Cu3MgCo8O16 (C222, no. 21)
functional: r2SCAN+U
V/N: 9.3 Å3/atom

YScPa2O8 (P4/mmm, no. 123)
functional: r2SCAN meta-GGA
crystallographic density Dx: 8.10 g cm⁻³
decomposition energy ΔEd (compound minus competing phases): 19 meV/atom
cohesion energy: 7.58 eV/atom

ordered In0.5Al0.5S (I-4m2, no. 119)
functional: rev-vdW-DF2
formation energy from the elements: -0.83 eV/atom

Ruddlesden–Popper Sr3V2O7 (I4/mmm, no. 139)
functional: G0W0@HSE06
smallest same-spin direct gap from G0W0 on top of HSE06: 2.43 eV
spin splitting of the conduction band edge (HSE06+G0W0): 0.00 eV
HSE06+G0W0 band gap: 2.27 eV
valence band edge spin splitting (HSE06+G0W0): 0.00 eV